Calculated properties

- PtS in P42/m, at 600 K: r2SCAN intragranular κ_lat along the a axis (grain size 100 nm) 7.7 W/m·K, κL ∥ b (within one 100 nm grain) 7.7 W/m·K, κL ∥ c (within one 100 nm grain) 6.9 W/m·K
- orthopyroxene zinc metasilicate: r2SCAN square root of the per-axis mean-square displacement (MSD) of Zn at 298 K 0.090 Å, square root of the per-axis mean-square displacement (MSD) of Si at 298 K 0.069 Å, square root of the per-axis mean-square displacement (MSD) of O at 298 K 0.091 Å